Calculated properties

monolayer of MoS2, then modified (added H: 1.4 per nm²), recoil ejection of SH from the surface, kick along the outward normal to the group SH as a whole, which has 3 S-Mo bonds to the surface and whose S lies 1.06 Å below the highest atom, 1.40 nm² cell at 0 K, one trajectory after a recoil of 3.371 eV by r2SCAN molecular dynamics → height gain of the SH after 13.64 fs 0.570 Å, height gain of the SH after 26.84 fs 1.02 Å, height gain of the SH after 46.64 fs 1.54 Å, height gain of the SH after 71.46 fs 2.02 Å, height gain of the SH after 106.66 fs 2.52 Å